First-principles data

hexagonal YSi2(11-20)/CaCl2(100) stack, fit 4 | r2SCAN+rVV10 | shortest nearest-neighbour distance across the interface 2.76 Å | interface dipole Δ -0.917 eV
Fm-3m ThN(111) on F-43m GaN(110) | r2SCAN+rVV10 | shortest nearest-neighbour distance across the interface 2.31 Å | interface dipole Δ -0.778 eV
Ca(111)/Bi2Te2S(0001) stack | r2SCAN+rVV10 | shortest nearest-neighbour distance across the interface 2.62 Å | interface dipole Δ -1.20 eV
Ru(10-11)/Ag2ZnSiS4(010) stack, fit 2 | r2SCAN+rVV10 | shortest nearest-neighbour distance across the interface 2.38 Å | interface dipole Δ 0.0553 eV
Pm-3m ZrIr3(100) on P63/mmc CuAlO2(10-10) | r2SCAN+rVV10 | shortest nearest-neighbour distance across the interface 2.11 Å | interface dipole Δ 0.391 eV
Fm-3m CoSi2(110) on Pca21 ZrO2(110) | r2SCAN+rVV10 | shortest nearest-neighbour distance across the interface 1.71 Å | interface dipole Δ 2.02 eV
Pd(111)/HgCdO2(11-1) stack, fit 2 | r2SCAN+rVV10 | shortest nearest-neighbour distance across the interface 2.07 Å | interface dipole Δ 0.583 eV
β-MoTe2(001)/t-ZrO2(101) stack | r2SCAN+rVV10 | shortest nearest-neighbour distance across the interface 3.19 Å | interface dipole Δ -0.507 eV
Cu3Al(001)/ZnSiAs2(110) stack | r2SCAN+rVV10 | shortest nearest-neighbour distance across the interface 2.26 Å | interface dipole Δ 0.202 eV
Fm-3m Ir(100) on I-4 Cu2ZnGeTe4(001) | r2SCAN+rVV10 | shortest nearest-neighbour distance across the interface 2.43 Å | interface dipole Δ 0.483 eV
Pm-3m TaIr3(100) on P4/nmm SnO(001) | r2SCAN+rVV10 | shortest nearest-neighbour distance across the interface 2.48 Å | interface dipole Δ 1.44 eV
ThSe2(001)/Si(111) stack | r2SCAN+rVV10 | shortest nearest-neighbour distance across the interface 2.39 Å
Im-3m W(110) on F-43m AlAs(110) | r2SCAN+rVV10 | shortest nearest-neighbour distance across the interface 2.52 Å | interface dipole Δ 0.455 eV
ScSe(100)/ZnCO3(10-14) stack | r2SCAN+rVV10 | shortest nearest-neighbour distance across the interface 2.10 Å | interface dipole Δ -0.551 eV
Cr3C(010)/Lu2SiO5(20-1) stack | r2SCAN+rVV10 | shortest nearest-neighbour distance across the interface 1.82 Å | interface dipole Δ 1.71 eV
Nb(100)/CdZnTe2(100) [zincblende (110)] stack, fit 3 | r2SCAN+rVV10 | shortest nearest-neighbour distance across the interface 2.71 Å | interface dipole Δ -0.554 eV
Ag(100)/Cu2SiSe3(010) stack | r2SCAN+rVV10 | shortest nearest-neighbour distance across the interface 2.50 Å | interface dipole Δ -0.516 eV
Ag(111)/BaZnF4(110) stack, fit 3 | r2SCAN+rVV10 | shortest nearest-neighbour distance across the interface 2.45 Å | interface dipole Δ -0.232 eV
P4/nmm Ta2Se(001) on P63mc GaN(11-20) | r2SCAN+rVV10 | shortest nearest-neighbour distance across the interface 2.98 Å | interface dipole Δ -0.448 eV
Au(110)/KSmS2(10-14) stack | r2SCAN+rVV10 | shortest nearest-neighbour distance across the interface 2.43 Å | interface dipole Δ 1.76 eV
TiC(100)/Te2SO7(010) stack | r2SCAN+rVV10 | shortest nearest-neighbour distance across the interface 2.24 Å | interface dipole Δ -0.180 eV
I41md NbP(001) on P212121 Ag2GeO3(001) | r2SCAN+rVV10 | shortest nearest-neighbour distance across the interface 2.12 Å | interface dipole Δ -1.34 eV
WN(10-12)/ZnSe(100) stack | r2SCAN+rVV10 | shortest nearest-neighbour distance across the interface 2.48 Å | interface dipole Δ -1.83 eV
Pm-3m ZrIr3(110) on Ima2 Sr2In2O5(100) | r2SCAN+rVV10 | shortest nearest-neighbour distance across the interface 1.92 Å
Fm-3m Pt(100) on Pnma PbBi2S4(001) | r2SCAN+rVV10 | shortest nearest-neighbour distance across the interface 2.28 Å | interface dipole Δ 0.713 eV
Hf5Ge3(10-10)/WO3(001) stack | r2SCAN+rVV10 | shortest nearest-neighbour distance across the interface 1.99 Å | interface dipole Δ -2.06 eV
MnAs(10-10)/CaP(10-10) stack | r2SCAN+rVV10 | shortest nearest-neighbour distance across the interface 2.41 Å | interface dipole Δ 2.01 eV
Au(100)/Y3GaO6(110) stack | r2SCAN+rVV10 | shortest nearest-neighbour distance across the interface 2.32 Å | interface dipole Δ 1.36 eV
Pd4Se(100)/ZnAl2Se4(100) stack | r2SCAN+rVV10 | shortest nearest-neighbour distance across the interface 2.42 Å | interface dipole Δ -0.839 eV
SnS(100)/Si(111) stack | r2SCAN+rVV10 | shortest nearest-neighbour distance across the interface 2.21 Å
ZnAl2Se4(100)/SiO2(001) (I-42d) stack | r2SCAN+rVV10 | shortest nearest-neighbour distance across the interface 1.68 Å
Ir3Ge7(110)/InGaAs2(112) [zincblende (110)] stack, fit 3 | r2SCAN+rVV10 | shortest nearest-neighbour distance across the interface 2.41 Å | interface dipole Δ 0.310 eV